DFT results

When the Fe8Al (10-10) surface (space group R-3, rhombohedral) is calculated with DFT (r2SCAN), the specific surface energy is 2.42 J m-2.
We ran DFT (r2SCAN) on the Zr2(CN2)N2 (21-30) surface (space group P6_3/mmc, hexagonal) and found that its specific surface energy is 1.24 J m-2.
We ran r2SCAN+rVV10 on the (10-1) surface of MnAlO3(OH) (space group Pm) (remark: may be polar) and found that its specific surface energy is 1.77 J m-2.
When the ThVO3N (100) surface (space group C2/m, monoclinic) is calculated with DFT (r2SCAN), the specific surface energy is 0.73 J m-2.
When the Ti2Mn3Al (11-23) surface (space group P6_3/mmc, hexagonal) is calculated with DFT (r2SCAN), the specific surface energy is 2.13 J m-2.
We ran DFT (r2SCAN) on the Fe6Al9Ge (001) surface (space group P4mm, tetragonal) and found that its specific surface energy is 1.31 J m-2.
When the MnCu2 (110) surface (space group P4/nmm, tetragonal) is calculated with DFT (r2SCAN), the specific surface energy is 1.51 J m-2.
We ran DFT (r2SCAN) on the (001) surface of Ta2ReSi (space group P42/nbc) and found that its specific surface energy is 2.61 J m-2.
When the Fr4MnCl6 (01-12) surface (space group R-3c, rhombohedral) (NSP calculation) is calculated with r2SCAN+U+rVV10, the specific surface energy is 0.29 J m-2.
When the SrHfSe3 (001) surface (space group Cmcm, orthorhombic) is calculated with r2SCAN+rVV10, the specific surface energy is 0.75 J m-2.
We ran r2SCAN+rVV10 on the zinc-blende HgSe (100) surface (space group F-43m, cubic) and found that its specific surface energy is 0.25 J m-2.
When the SrMn3O4 (201) surface (space group Cc, monoclinic) is calculated with r2SCAN+U, the specific surface energy is 0.90 J m-2.